First-principles data

## MoS2 (molybdenum disulphide), free-standing 2D crystal, uniaxial strain of -0.8% in the sheet plane, transverse to the shortest primitive vector
GGA-PBEsol results
remark: without LO-TO splitting
highest zone-center phonon frequency: 473 cm⁻¹

## Co-Al compound CoAl3 [Pm-3m], uniaxial [111] strain of -1.5%
CHGNet 0.3.0 (machine-learned potential) results
lowest optical phonon at the zone centre (negative if imaginary): -55.71 cm⁻¹

## AgAlAs2P2 [C2], at 0.5 GPa
GGA-PBEsol results
remark: doubtful
mean electronic relative permittivity: 15.34
long-wavelength refractive index (mean over directions): 3.917

## Sc-Hf-Mn compound ScHfMn4 [F-43m]
PET-OMat-S (machine-learned potential) results
remark: without LO-TO splitting
highest zone-center phonon frequency: 311 cm⁻¹

## calcium gold nickel phosphide (CaAuNiP2) [I-4m2]
GGA-PBE results
density of states within about 0.2 eV of the Fermi level: 0.277 states/eV per atom

## Zr5CN4 [R-3m]
PET-MAD-S 1.6 (machine-learned potential) results
lowest optical phonon at the zone centre (negative if imaginary): 101.5 cm⁻¹

## ordered Mg0.75Zn0.25S [Cmmm]
SevenNet-0 (machine-learned potential) results
volume: 17.5 Å³ per atom

## InBN2 [R3m], under an applied pressure of 2 GPa
PET-OMat-S (machine-learned potential) results
volume: 10.6 Å³ per atom

## magnesium scandium gallium oxide (Mg3ScGaO6) [R3m], under +0.75% shear between [1-100] and [0001]
r²SCAN results
mean electron effective mass: 0.51 electron masses

## TiZnTe4 [P2/m]
LDA results
remark: doubtful: it includes the strain energy of another functional's geometry
formation energy: -0.28 eV per atom

## iron gallium oxide (Fe3GaO6) [R3], -0.5% (0001) biaxial strain
GGA-PBE results
volume: 10.1 Å³ per atom

## Ge2SbAlTe5 [P3m1]
r²SCAN results
remark: doubtful: the gap is so narrow that the bands may be crossed or inverted
calculated smallest direct gap: 0.379 eV

## titanium tin sulfide (TiSnS4) [P-3m1]
PBE+D3(BJ) results
lowest optical phonon at the zone centre (negative if imaginary): 32.11 cm⁻¹

## ordered NbAs0.5P0.5 [Imm2], under +1.5% shear between [010] and [100]
GGA-PBEsol results
mean distance to the nearest neighbour: 2.533 Å
shortest distance from As to its first shell of neighbours: 2.571 Å
longest distance from As to its first shell of neighbours: 2.604 Å

## Ni-Au-Sn compound Ni3Au3Sn2 [Pm], fixed Ni3Cu3Sn2 cell
GGA-PBEsol results
density of states within about 0.2 eV of the Fermi level: 0.429 states/eV per atom

## Ca-In compound CaIn [I4/mmm]
RPBE results
remark: doubtful: it includes the strain energy of another functional's geometry
formation energy: -0.42 eV per atom